First-principles data

Crystal & Symmetry & Case & Method & Remark & Result \\
\hline
ferroelectric orthorhombic hafnium oxide & - & (Hᵢ + C_{O}) complex, in its lowest form at each charge & HSE06 & not checked against measurements & lowest principal value of the elastic dipole (positive if it expands the crystal) (charge -3, Fermi level at the valence band top) 7.7 eV; middle principal value of the elastic dipole (positive if it expands the crystal) (charge -3, Fermi level at the valence band top) 18.0 eV; highest principal value of the elastic dipole (positive if it expands the crystal) (charge -3, Fermi level at the valence band top) 25.7 eV \\
alpha-Al2O3 & R-3c & F on O's site, in its lowest form at each charge & r2SCAN & not checked against measurements & lowest principal value of the elastic dipole (positive if it expands the crystal) (charge -1, Fermi level at the valence band top) 3.0 eV; middle principal value of the elastic dipole (positive if it expands the crystal) (charge -1, Fermi level at the valence band top) 12.2 eV; highest principal value of the elastic dipole (positive if it expands the crystal) (charge -1, Fermi level at the valence band top) 22.1 eV \\
4H-silicon carbide & No. 186 & (O_{C} + O_{C}) complex, in its lowest form at each charge & HSE06 & not checked against measurements & lowest principal value of the elastic dipole (positive if it expands the crystal) (charge +2, Fermi level at the valence band top) -15.0 eV; middle principal value of the elastic dipole (positive if it expands the crystal) (charge +2, Fermi level at the valence band top) -5.1 eV; highest principal value of the elastic dipole (positive if it expands the crystal) (charge +2, Fermi level at the valence band top) 25.5 eV \\
wurtzite gallium nitride & - & Ptᵢ, in its lowest form at each charge & DD-r2SCAN & not checked against measurements & lowest principal value of the elastic dipole (positive if it expands the crystal) (charge 0) 25.5 eV; middle principal value of the elastic dipole (positive if it expands the crystal) (charge 0) 26.3 eV; highest principal value of the elastic dipole (positive if it expands the crystal) (charge 0) 36.4 eV \\
2H-aluminum nitride & - & (Hᵢ + Ge_{Al}) complex, in its lowest form at each charge & DD-r2SCAN & the pair may not be bound; not checked against measurements & lowest principal value of the elastic dipole (positive if it expands the crystal) (charge +2, Fermi level at the valence band top) 0.8 eV; middle principal value of the elastic dipole (positive if it expands the crystal) (charge +2, Fermi level at the valence band top) 0.8 eV; highest principal value of the elastic dipole (positive if it expands the crystal) (charge +2, Fermi level at the valence band top) 21.3 eV \\
IGZO & No. 10 & (Hᵢ + V_{In}) complex, with its cations ordered, in its lowest form at each charge & DD-r2SCAN & not checked against measurements & lowest principal value of the elastic dipole (positive if it expands the crystal) (charge -2, Fermi level at the valence band top) -2.4 eV; middle principal value of the elastic dipole (positive if it expands the crystal) (charge -2, Fermi level at the valence band top) 1.0 eV; highest principal value of the elastic dipole (positive if it expands the crystal) (charge -2, Fermi level at the valence band top) 2.6 eV \\
diamond cubic silicon & - & (V_{Si} + As_{Si}) complex, in the lowest form on its migration path & DD-r2SCAN & a rival form or path lies close; the same calculation in r2SCAN missed its lab check & lowest principal value of the elastic dipole (positive if it expands the crystal) (charge 0) -21.8 eV; middle principal value of the elastic dipole (positive if it expands the crystal) (charge 0) -4.8 eV; highest principal value of the elastic dipole (positive if it expands the crystal) (charge 0) 0.9 eV \\
monoclinic gallium oxide & - & Zn_{Ga}, in its lowest form at each charge & HSEsol & not checked against measurements & lowest principal value of the elastic dipole (positive if it expands the crystal) (charge -1, Fermi level at the valence band top) 4.1 eV; middle principal value of the elastic dipole (positive if it expands the crystal) (charge -1, Fermi level at the valence band top) 4.3 eV; highest principal value of the elastic dipole (positive if it expands the crystal) (charge -1, Fermi level at the valence band top) 5.1 eV \\
beta-Si3N4 & P63/m & interstitial P, in the lowest form on its migration path & DD-r2SCAN & a rival form or path lies close; not checked against measurements & lowest principal value of the elastic dipole (positive if it expands the crystal) (charge +1, Fermi level at the valence band top) 2.8 eV; middle principal value of the elastic dipole (positive if it expands the crystal) (charge +1, Fermi level at the valence band top) 4.6 eV; highest principal value of the elastic dipole (positive if it expands the crystal) (charge +1, Fermi level at the valence band top) 15.7 eV \\